First-principles data

Within HSE06 with spin-orbit coupling, chalcopyrite InAlAs2 (I-42d) (donors: 5, acceptors: 5, bias: 0.3) is found to have a calculated difference between the lowest direct and fundamental band gaps (E_dir − Eg) of 0.00 eV and an electron density-of-states effective mass on the n side of 0.12 m_e.